YPdZn2Al in Imm2, #44 by HSE06 hybrid DFT -> density of states within about 0.2 eV of the Fermi level 0.443 states/eV per atom, shear modulus (Hill average) 25.50 GPa, Young's modulus (Hill average) 69.68 GPa, Poisson's ratio (Hill average) 0.366, longitudinal speed of sound in a polycrystal 4.365 km/s, transverse speed of sound in a polycrystal 2.006 km/s
BaCaCdSb2 in Cmc2_1, #36 by DFT (PBEsol) -> shear modulus (Hill average) 23.87 GPa, Young's modulus (Hill average) 59.24 GPa, Poisson's ratio (Hill average) 0.241, longitudinal speed of sound in a polycrystal 3.552 km/s, transverse speed of sound in a polycrystal 2.075 km/s
InAl2N3 in P3m1, #156 by HSE06 hybrid DFT -> calculated band gap 2.22 eV
Ga2NP in P3m1 by CAM-B3LYP -> calculated smallest direct gap 2.450 eV
HfZrVN2 in R3m, #160 by DFT (PBEsol) -> elastic constant C33 406.3 GPa, elastic constant C44 116.7 GPa, Drude plasma energy (mean over directions) 4.194 eV, Drude plasma energy (in the basal plane) 3.437 eV, Drude plasma energy (along c) 5.398 eV, resistivity times mean free path, ρλ (mean over directions) 13.37 10⁻¹⁶ Ω m²
HfTiGaC in P-3m1, #164 by DFT (PBEsol) -> lowest optical phonon at the zone centre (negative if imaginary) 72.18 cm⁻¹, resistivity from phonons at 300 K (in the basal plane) 12.14 μΩ cm, resistivity from phonons at 300 K (along c) 71.71 μΩ cm, electron-phonon coupling constant λ 0.210, electrons' mean free path at 300 K 10.36 nm
Fr3OBr in P63/mmc by r2SCAN meta-GGA -> mean electronic relative permittivity 3.362, long-wavelength refractive index (mean over directions) 1.834
Sr2AgAuAsPO8 in Amm2, #38 by PBEsol+D3(BJ) -> energy of formation -1.90 eV/atom
P2Te2S in R-3m, #166 by r²SCAN+rVV10 (remark: doubtful) -> calculated smallest direct gap 0.794 eV
GaSiO3 in P-31m by r2SCAN meta-GGA -> mean electron mass 0.41 m_e
OsGaIn in I4mm, #107 by PET-OMat-S (machine-learned potential) -> volume 16.9 Å³/atom
gamma′-Fe3PdN by DFT (PBEsol) -> volume 10.9 Å³/atom
Y3Co2Ga in P4/mmm, #123, under biaxial strain of -2.25% in the (001) plane, other dimensions fixed by HLE17 -> density of states within about 0.2 eV of the Fermi level 0.512 states/eV per atom, spin polarisation near the Fermi level -6.32 %, largest spin moment on one atom 1.449 μB
MoNi2 in P6/mmm by WC -> calculated band gap 0.00 eV
ordered W0.25Mo0.75 in Cmmm, #65 by r2SCAN meta-GGA -> energy of formation 0.00 eV/atom
CaSnO2 in Pmmn, #59 by DFT (PBEsol) -> volume 18.0 Å³/atom
V2Cu3Zn in P4/mmm, #123 by optB88-vdW (remark: doubtful: it includes the strain energy of another functional's geometry) -> energy of formation 0.07 eV/atom
BaYF5 in P4/mmm, #123, biaxially strained by -2.25% in the (001) plane by DFT (PBEsol) -> static permittivity 11.9
V3Si5Ge in C2, #5 by optB88-vdW (remark: doubtful: it includes the strain energy of another functional's geometry) -> energy of formation -0.27 eV/atom
ordered Na0.5Li1.5O in P-4m2, #115 by PET-MAD-S 1.6+D3(BJ) (machine-learned potential) (remark: doubtful: the cell is unstable against strain in DFT) -> elastic constant C11 138.6 GPa, elastic constant C12 70.64 GPa, elastic constant C13 24.52 GPa, elastic constant C33 187.8 GPa, elastic constant C44 -35.68 GPa
BaCaBeSb2 in Cmc2_1, #36 by HISS -> calculated smallest direct gap 0.997 eV
orthorhombic antimony triselenide in Pnma, #62, under biaxial strain of -3% in the (100) plane, other dimensions fixed by RS-DDH -> calculated band gap 1.00 eV; vs experimental value: unstrained Sb2Se3 (Pnma): band gap 1.18 eV (298 K)
BaPtAuIn in R3m, #160 by SevenNet-l3i5 (machine-learned potential) (remark: without LO-TO splitting) -> top optical phonon 142 cm-1
TaGe in Pnma, #62 by SevenNet-l3i5 (machine-learned potential) -> volume 16.7 Å³/atom